First-principles data

## gas-phase reaction SnMe3I → SnMe2I + Me
a collision-limit estimate on CCSD(T)//PBE0-D3(BJ) results
remark: not checked against measurements
log10 of an upper bound on the high-pressure rate constant in s⁻¹ (200 °C): -12.9
log10 of an upper bound on the high-pressure rate constant in s⁻¹ (300 °C): -7.4
log10 of an upper bound on the high-pressure rate constant in s⁻¹ (400 °C): -3.5

## gas-phase reaction Ti(nBu)Cl3 → TiCl3 + nBu
a collision-limit estimate on ωB97M(2)//PBE0-D3(BJ) results
remark: not checked against measurements
log10 of an upper bound on the high-pressure rate constant in s⁻¹ (200 °C): -4.3
log10 of an upper bound on the high-pressure rate constant in s⁻¹ (300 °C): -0.1
log10 of an upper bound on the high-pressure rate constant in s⁻¹ (400 °C): 2.8

## gas-phase reaction AsFCl2 → AsCl2 + F
a collision-limit estimate on PBE0-D3(BJ) results
remark: not checked against measurements
log10 of an upper bound on the high-pressure rate constant in s⁻¹ (200 °C): -30.1
log10 of an upper bound on the high-pressure rate constant in s⁻¹ (300 °C): -21.9
log10 of an upper bound on the high-pressure rate constant in s⁻¹ (400 °C): -16.2

## the gas-phase reaction MgEtCl → MgCl + Et
a collision-limit estimate on ωB97M(2)//PBE0-D3(BJ) results
remark: not checked against measurements
log10 of an upper bound on the high-pressure rate constant in s⁻¹ (200 °C): -7.2
log10 of an upper bound on the high-pressure rate constant in s⁻¹ (300 °C): -2.8
log10 of an upper bound on the high-pressure rate constant in s⁻¹ (400 °C): 0.3

## the gas-phase reaction SeHF → SeH + F
a collision-limit estimate on CCSD(T)//PBE0-D3(BJ) results
remark: not checked against measurements
log10 of an upper bound on the high-pressure rate constant in s⁻¹ (200 °C): -18.8
log10 of an upper bound on the high-pressure rate constant in s⁻¹ (300 °C): -12.7
log10 of an upper bound on the high-pressure rate constant in s⁻¹ (400 °C): -8.5

## gas-phase reaction PMe2(NEtMe) → PMe2 + NEtMe
a collision-limit estimate on ωB97M-V//PBE0-D3(BJ) results
remark: not checked against measurements
log10 of an upper bound on the high-pressure rate constant in s⁻¹ (200 °C): -12.3
log10 of an upper bound on the high-pressure rate constant in s⁻¹ (300 °C): -6.7
log10 of an upper bound on the high-pressure rate constant in s⁻¹ (400 °C): -2.8

## gas-phase reaction SbH2(NH2) → SbH2 + NH2
a collision-limit estimate on r2SCAN-D4//PBE0-D3(BJ) results
remark: not checked against measurements
log10 of an upper bound on the high-pressure rate constant in s⁻¹ (200 °C): -8.6
log10 of an upper bound on the high-pressure rate constant in s⁻¹ (300 °C): -4.1
log10 of an upper bound on the high-pressure rate constant in s⁻¹ (400 °C): -0.9

## gas-phase reaction AuBr → Au + Br
a collision-limit estimate on ωB97M(2)//PBE0-D3(BJ) results
remark: not checked against measurements
log10 of an upper bound on the high-pressure rate constant in s⁻¹ (200 °C): -13.8
log10 of an upper bound on the high-pressure rate constant in s⁻¹ (300 °C): -8.8
log10 of an upper bound on the high-pressure rate constant in s⁻¹ (400 °C): -5.4

## gas-phase reaction Bi(NHtBu)3 → Bi(NHtBu)2 + NHtBu
a collision-limit estimate on ωB97M-V//PBE0-D3(BJ) results
remark: not checked against measurements
log10 of an upper bound on the high-pressure rate constant in s⁻¹ (200 °C): -3.4
log10 of an upper bound on the high-pressure rate constant in s⁻¹ (300 °C): 0.9
log10 of an upper bound on the high-pressure rate constant in s⁻¹ (400 °C): 3.9

## gas-phase reaction AsMe2(vinyl) → AsMe2 + vinyl
a collision-limit estimate on CCSD(T)//PBE0-D3(BJ) results
remark: not checked against measurements
log10 of an upper bound on the high-pressure rate constant in s⁻¹ (200 °C): -14.8
log10 of an upper bound on the high-pressure rate constant in s⁻¹ (300 °C): -8.9
log10 of an upper bound on the high-pressure rate constant in s⁻¹ (400 °C): -4.7

## gas-phase reaction Ti(CH2SiMe3)(NMe2)3 → Ti(NMe2)3 + CH2SiMe3
a collision-limit estimate on PBE0-D3(BJ) results
remark: not checked against measurements
log10 of an upper bound on the high-pressure rate constant in s⁻¹ (200 °C): -9.3
log10 of an upper bound on the high-pressure rate constant in s⁻¹ (300 °C): -4.1
log10 of an upper bound on the high-pressure rate constant in s⁻¹ (400 °C): -0.4

## gas-phase reaction SiEt(NMe2)3 → SiEt(NMe2)2 + NMe2
a collision-limit estimate on PBE0-D3(BJ) results
remark: not checked against measurements
log10 of an upper bound on the high-pressure rate constant in s⁻¹ (200 °C): -21.7
log10 of an upper bound on the high-pressure rate constant in s⁻¹ (300 °C): -14.4
log10 of an upper bound on the high-pressure rate constant in s⁻¹ (400 °C): -9.3